Crystal; Space group; Theory; Result
AuRhPt₂Ba₂B₄; C222; HSE06; cell volume per atom 18 Å³ per atom
Ga₂NiSe₄; P4̄2m; PBEsol+SOC; magnetic moment per atom 0.2 μ_B/atom
B4PAs2Sb; Pmm2; SCAN+rVV10; cell volume per atom 14 Å³ per atom
Pd₂NiSc₉; Immm; r²SCAN; mean interatomic distance between palladium and its 8 nearest neighbouring atoms 2.843 Å